When the gas-phase reaction SiMe(OMe)3 → SiHMe(OMe)2 + HCHO is calculated with transition-state theory on PBE0-D3(BJ) (remark: not checked against measurements), the log10 of the high-pressure-limit rate constant in s⁻¹ at 200 °C is -20.2, the log10 of the high-pressure-limit rate constant in s⁻¹ at 300 °C is -14.4 and the log10 of the high-pressure-limit rate constant in s⁻¹ at 400 °C is -10.3.